First-principles data

1. Si vacancy with added 3 H near the interface of SiO2 on Si(001) (model 3), 3.4 Å deep in Si, measured from interface 1: DFT-r2SCAN (remark: one site in one model; the same calculation in HSE06 missed its lab check) trap energy E_T − E_V for the 0/-1 transition, referenced to the Si valence band 0.62 eV